Calculations on a Si atom (bonded to O and 3 C) of intact adsorbed SiMe3(OMe) on bare anatase-phase TiO2 (101) substrate (areal coverage of 0.86 per square nanometer) with HSE06 ΔSCF on r²SCAN+rVV10 geometries (remark: not checked against measurements) yield a core-level Si 2p3/2 binding-energy shift (relative to Si bonded to O and 3 C in gaseous SiMe3(OMe)) of 0.45 eV.
Calculations on a Si atom (bonded to N and 3 C; one of 2 alike) of intact adsorbed SiMe3(NHSiMe3) on pristine AlN(10-10) (areal coverage of 0.59 per square nanometer) with r²SCAN ΔSCF on r²SCAN+rVV10 geometries (remark: not checked against measurements; at best metastable, as a reacted form is lower) yield a Si 2p3/2 XPS binding-energy shift relative to Si bonded to N and 3 C in SiMe3(NHSiMe3) vapour of 0.71 eV, an initial-state part of the Si 2p3/2 shift (relative to Si bonded to N and 3 C in gaseous SiMe3(NHSiMe3)) of 1.81 eV and a final-state (screening) part of the Si 2p3/2 shift (relative to Si bonded to N and 3 C in gaseous SiMe3(NHSiMe3)) of -1.10 eV.
Calculations on a Si atom (in H8NSi3; bonded to 3 H and N; one of 2 alike) of the adsorbed product of the step N-H* + SiH3(NSi2H6) → N-SiH2(NSi2H6)* + H2 on NH2- and NH-covered beta-phase Si3N4(0001) (6.0 and 6.0 per nm², respectively) (areal coverage of 0.67 per square nanometer) with r²SCAN ΔSCF on r²SCAN+rVV10 geometries (remark: not checked against measurements; the product may have lower forms) yield a ΔBE(Si 2p3/2) vs. Si bonded to 3 H and N in SiH3(NSi2H6)(g) of -1.47 eV, an initial-state Si 2p3/2 CLS vs. Si bonded to 3 H and N in gas-phase SiH3(NSi2H6) of -0.56 eV and a screening contribution to the Si 2p3/2 CLS relative to gas-phase SiH3(NSi2H6) (Si bonded to 3 H and N) of -0.91 eV.
Calculations on a Si atom (bonded to 3 H and N; one of 3 alike) of intact adsorbed trisilylamine on adsorbate-free Ge(100) with buckled Ge-Ge dimers in a p(2×2) arrangement (areal coverage of 0.78 per square nanometer) with HSE06 ΔSCF on r²SCAN+rVV10 geometries (remark: not checked against measurements; at best metastable, as a reacted form is lower) yield a ΔBE(Si 2p3/2) vs. Si bonded to 3 H and N in SiH3(NSi2H6)(g) of -0.72 eV.